DFT results

According to PBEsol, YScGaN3 (P3m1) (biaxially strained by -2.25% in the (0001) plane, cell otherwise fixed) has an electron band mass of 0.33 m₀.